Simulation summary

CsRbHg<sub>3</sub>Sn<sub>2</sub>S<sub>8</sub> (P1)
functional: optB88-vdW
remark: doubtful
direction-averaged hole mass m<sub>h</sub> (harmonic mean): 1.371 mₑ

ScPdIn<sub>2</sub> (Cmcm)
functional: HSE12s
density of states within about 0.2 eV of the Fermi energy: 0.333 states/eV per atom

LaSnSe (P4/nmm), (100)-oriented surface, d<sub>slab</sub> = 8.4 Å
functional: HSE12
remark: doubtful: it includes the strain energy of another functional's geometry
surface energy: 0.8 J/m2

ordered ZnSn<sub>0.5</sub>Ge<sub>0.5</sub>As<sub>2</sub> (I-4)
functional: DFT-LDA
Hill shear modulus: 35.33 GPa
Young's modulus (Voigt–Reuss–Hill average): 90.02 GPa
frequency of the highest optical mode at Γ in the computed cell: 263.9 cm-1
alloy formation enthalpy from the I-42d parent compounds ZnSnAs<sub>2</sub> and ZnGeAs<sub>2</sub>: 4.557 meV atom⁻¹
ν<sub>H</sub>: 0.274
longitudinal wave velocity of the polycrystalline aggregate: 4.560 km s⁻¹

Mg<sub>6</sub>YAg<sub>4</sub> (P-6m2), Ca-for-Mg substitution (4-fold site), 1/18 substitution
functional: r²SCAN
density of states within about 0.4 eV of the Fermi energy: 0.427 states/eV per atom

CoCu<sub>3</sub>Ni (Cm)
functional: HSE12s
remark: doubtful: it relaxed to a cell whose proportions differ from the given one's by over 8%
magnetization M: 0.6 μB per atom

YAG (YAG), Sc-for-Y substitution, 1/12 substitution
functional: TM
remark: doubtful: it includes the strain energy of another functional's geometry
substitution energy: 0.7 eV

PdNiCuIn<sub>2</sub> (P3m1), neutral In-on-Pd antisite defect, 30-atom cell, μ<sub>i</sub> = μ<sub>i</sub>(pure element)
functional: r²SCAN
defect formation energy: 0.4 eV